DFT results

Within PET-OMat-S (machine-learned potential), YSc2InN4 in I-4m2 (-2% [110] uniaxial strain) is found to have an atomic volume of 12.6 A^3/atom. Within r2SCAN, cubic SrVO3 in Pm-3m (at 12 GPa) (remark: doubtful) is found to have a total magnetic moment per atom of 0.19 μB/atom.